First-principles data

Compound  Space group  Case  Method  Remark  Average electron effective mass [mₑ]
barium strontium tin oxide (BaSr2Sn3O9)  P-3m1  -  PBEsol  -  0.17
Zn4SnSiO8  I-4  -  PBE  -  0.26
GeSi2O6  C222  under an applied pressure of 3 GPa  r2SCAN  -  0.55
Sn2GeSi7  Cm  -1% (010) biaxial strain  PBEsol  doubtful: the gap is so narrow that the bands may be inverted  0.26